amorphous Si3N4 with NH2 and NH (rearranged configuration), recoil ejection of N from the surface, PKA: N with 3 N–Si bonds to the surface, depth from topmost atom: 2.80 Å, E_PKA = 11.79 eV, direction: outward normal, cell: 1.16 nm², temperature: 0 K, one trajectory by r2SCAN molecular dynamics (remark: a learned potential made the glass) → magnetic moment within the N's atomic spheres (at 4.35 fs) 0.00 μB, magnetic moment within the N's atomic spheres (at 9.57 fs) 0.00 μB, magnetic moment within the N's atomic spheres (at 17.35 fs) 1.30 μB, magnetic moment within the N's atomic spheres (at 27.85 fs) 1.64 μB, magnetic moment within the N's atomic spheres (at 41.35 fs) 1.83 μB, magnetic moment within the N's atomic spheres (at 57.85 fs) 1.89 μB